First-principles data

formula	space group	case	functional	remark	result
monoclinic InGaAl2P4	Pm	superlattice period 3 + 3	PBEsol	-	electron effective mass 0.37 electron masses
monoclinic Hf2ZrCBN	Pc	superlattice period 2 + 2	PET-OMat-S (machine-learned potential)	-	shear modulus (Hill average) 147.8 GPa; Young's modulus (Hill average) 359.1 GPa
orthorhombic HfGeSi2O8	Pmm2	superlattice period 2 + 2	MACE-MPA-0 (machine-learned potential)	-	formation energy -2.65 eV per atom
CoO2	-	sheet, two layers, parallel, O over O	LDA	-	magnetic moment 0.28 μB per atom
4H-gold	-	-	PBEsol	doubtful	density of states within about 0.4 eV of the Fermi level 0.289 states/eV per atom
ScBiSe2Te	-	2D slab, parallel bilayer, Te-on-Se stacking	PBE+D3(BJ)	doubtful: the gap is so narrow that the bands may be crossed or inverted	calculated band gap 0.04 eV
triclinic ZrSnS3Te	P1	superlattice period 1 + 1	PBE	-	formation energy -0.66 eV per atom
orthorhombic InGaPAs	Pmm2	superlattice period 3 + 3	r2SCAN	-	mean distance from Ga to its 4 nearest neighbours 2.441 Å